DFT (PBEsol) predicts that SrCaGaTaO₆ (I-4, #82) has a max. Γ phonon freq. (computed cell) of 835.3 cm^-1.